When a B$_{\mathrm{Te}}$ center in NaCl-type gallium telluride (1 of 16 replaced) is calculated with DFT-PBEsol (remark: doubtful), the substitution energy is 2.5 eV.